DFT results

Task: estimate the r2SCAN meta-GGA result for orthorhombic O20 Sn3 Ti7 (#65) (remark: without LO-TO splitting).
Answer: highest-frequency Γ mode without LO–TO splitting 794 cm⁻¹

Task: estimate the r2SCAN meta-GGA result for the (211) surface of RbInTe2 (I4/mcm).
Answer: surface energy 0.2 J/m2

Q: What does HSE06 hybrid DFT give for orthorhombic Ag1 In1 Se3 Zn1 (#20)?
A: The calculated minimum vertical gap between the valence and conduction bands is 1.22 eV, the mass per unit volume is 5.50 g/cc and the ΔE vs. competing phases is 16 meV/atom.

Task: estimate the r2SCAN meta-GGA result for the (123) surface of Sc6Pd5 (Immm).
Answer: surface energy 1.3 J/m2